Q: What does DFT-PBEsol give for a (110) thin film of La3RhAu (about 12 Å thick (on the ordered crystal's own axes), with Ce for the outermost La)?
A: The workfunction is 3.0 eV.